DFT results

stannite Cu2ZnGeSe4 [I-42m] / r2SCAN / density: 5.539 g/cc / avg. NN distance rNN: 2.406 Å / unit cell dimension a: 5.579 Å / cell length c: 11.19 Å / mean bond length between the Zn site and its 4 nearest neighbours: 2.477 Å; vs measured: density 5.5 g/cm³ (tetragonal stannite, observed), a = 5.61 Å (reported as stannite, Cu/Zn disorder likely, X-ray diffraction)
InGa2AlP4 [I-42m] / HSE06 / density: 3.886 g/cc / avg. NN distance rNN: 2.390 Å / unit cell dimension a: 5.571 Å / cell length c: 11.16 Å / mean bond length between the P site and its 4 nearest neighbours: 2.415 Å
trigonal HfPtS3Te [P3m1, #156] / r2SCAN+rVV10 / density: 7.340 g/cc / avg. NN distance rNN: 2.519 Å / unit cell dimension a: 3.641 Å / cell length c: 11.77 Å / mean bond length between the Hf site and its 3 nearest neighbours: 2.508 Å
tetragonal CsCaAs [P4/nmm, #129] / r2SCAN / density: 3.683 g/cc / avg. NN distance rNN: 3.234 Å / unit cell dimension a: 5.189 Å / cell length c: 8.303 Å / mean bond length between the Ca site and its 4 nearest neighbours: 2.978 Å
orthorhombic SnHf2SiO8 [Immm, #71] / r2SCAN / density: 7.850 g/cc / avg. NN distance rNN: 1.904 Å / unit cell dimension a: 6.158 Å / length of lattice vector b: 6.587 Å / cell length c: 6.589 Å / mean bond length between the Hf site and its 6 nearest neighbours: 2.064 Å
trigonal B3As2N [P3m1, #156] / PBEsol / density: 4.886 g/cc / avg. NN distance rNN: 1.826 Å / unit cell dimension a: 3.163 Å / cell length c: 7.700 Å / mean bond length between the N site and its 4 nearest neighbours: 1.808 Å
Sr2BiTaO6 [R-3] / r2SCAN / density: 7.410 g/cc / avg. NN distance rNN: 2.128 Å / unit cell dimension a: 6.005 Å / cell length c: 14.24 Å / mean separation ⟨d⟩ between strontium and its 3 closest neighbors: 2.488 Å
CuAu-I ordered InGaAs2 [P-4m2, #115] / r2SCAN / density: 5.437 g/cc / avg. NN distance rNN: 2.518 Å / unit cell dimension a: 4.152 Å / cell length c: 5.923 Å / mean bond length between the As site and its 4 nearest neighbours: 2.552 Å
Hf4CN3 [Amm2] / r2SCAN / density: 13.07 g/cc / avg. NN distance rNN: 2.286 Å / unit cell dimension a: 3.128 Å / length of lattice vector b: 5.768 Å / cell length c: 10.81 Å / mean bond length between the Hf site and its 6 nearest neighbours: 2.310 Å
CaPt2Sn [P4/mmm] / r2SCAN / density: 11.96 g/cc / avg. NN distance rNN: 2.922 Å / unit cell dimension a: 4.592 Å / cell length c: 3.614 Å / mean bond length between the Pt site and its 8 nearest neighbours: 2.922 Å
tetragonal YZnGa2Al4 [P4/mmm, #123] / PBEsol / density: 4.554 g/cc / avg. NN distance rNN: 2.615 Å / unit cell dimension a: 4.076 Å / cell length c: 8.817 Å / mean bond length between the Zn site and its 8 nearest neighbours: 2.572 Å
tetragonal CoNiGa2Ge2 [P-4m2, #115] / r2SCAN / density: 7.818 g/cc / avg. NN distance rNN: 2.460 Å / mean separation ⟨d⟩ between cobalt and its 12 closest neighbors: 2.584 Å / mean separation ⟨d⟩ between nickel and its 12 closest neighbors: 2.584 Å
TaNb2Au6 [R-3m] / r2SCAN / density: 16.63 g/cc / avg. NN distance rNN: 2.702 Å / unit cell dimension a: 8.063 Å / cell length c: 8.237 Å / mean separation ⟨d⟩ between niobium and its 14 closest neighbors: 2.979 Å / mean separation ⟨d⟩ between tantalum and its 14 closest neighbors: 2.980 Å
cubic NbCo2Zn [Fm-3m, #225], (001) in-plane biaxial strain of +2.4% / r2SCAN / density: 8.843 g/cc / avg. NN distance rNN: 2.565 Å / shortest Zn–neighbor distance in the first coordination shell: 2.565 Å / longest Zn bond length in the first coordination shell: 2.565 Å / εzz (z normal to the (001) plane): -2.944 %
tetragonal SrMgScPt2 [I-4m2, #119] / r2SCAN / density: 8.125 g/cc / avg. NN distance rNN: 2.835 Å / unit cell dimension a: 4.339 Å / cell length c: 11.88 Å / mean bond length between the Sc site and its 4 nearest neighbours: 2.705 Å
orthorhombic MgHfNiPd [Cmm2, #35] / r2SCAN / density: 9.341 g/cc / avg. NN distance rNN: 2.706 Å / unit cell dimension a: 4.504 Å / length of lattice vector b: 13.55 Å / cell length c: 6.428 Å / mean separation ⟨d⟩ between palladium and its 14 closest neighbors: 2.958 Å
In2Ga4Sb5P [Cm] / r2SCAN / density: 5.442 g/cc / avg. NN distance rNN: 2.593 Å / unit cell dimension a: 22.56 Å / length of lattice vector b: 4.333 Å / cell length c: 7.169 Å / conventional unit cell angle β: 90.07 degrees
rhombohedral BaTaP2 [R-3m, #166] / r2SCAN / density: 7.045 g/cc / avg. NN distance rNN: 2.718 Å / unit cell dimension a: 3.790 Å / cell length c: 21.61 Å / mean bond length between the Ta site and its 6 nearest neighbours: 2.583 Å
Na2Ca2PAs [P4mm] / HSE06 / density: 2.189 g/cc / avg. NN distance rNN: 2.821 Å / unit cell dimension a: 5.009 Å / cell length c: 7.016 Å / average distance from the Na site to the atoms in its nearest-neighbour shell: 2.802 Å
hexagonal BaMgAu [P-6m2, #187] / r2SCAN / density: 6.301 g/cc / avg. NN distance rNN: 3.052 Å / unit cell dimension a: 4.767 Å / cell length c: 4.801 Å / mean bond length between the Au site and its 3 nearest neighbours: 2.752 Å
tetragonal Ru2Ga3 [I4/mmm, #139] / r2SCAN / density: 9.913 g/cc / avg. NN distance rNN: 2.576 Å / unit cell dimension a: 3.110 Å / cell length c: 14.24 Å / mean bond length between the Ga site and its 14 nearest neighbours: 2.793 Å
trigonal AlCd [P-3m1, #164], (2,2) superlattice / PBEsol / density: 6.094 g/cc / avg. NN distance rNN: 2.909 Å / unit cell dimension a: 2.930 Å / cell length c: 10.22 Å / mean separation ⟨d⟩ between cadmium and its 12 closest neighbors: 3.038 Å / mean separation ⟨d⟩ between aluminum and its 12 closest neighbors: 2.957 Å
orthorhombic CuNiCrS4 [I222, #23] / r2SCAN+rVV10 / density: 3.830 g/cc / avg. NN distance rNN: 2.149 Å / unit cell dimension a: 5.152 Å / length of lattice vector b: 5.219 Å / cell length c: 9.755 Å / mean separation ⟨d⟩ between copper and its 4 closest neighbors: 2.262 Å
rhombohedral NaSbSSe [R3m, #160] / r2SCAN / density: 4.308 g/cc / avg. NN distance rNN: 2.839 Å / unit cell dimension a: 4.006 Å / cell length c: 21.28 Å / mean bond length between the Sb site and its 6 nearest neighbours: 2.829 Å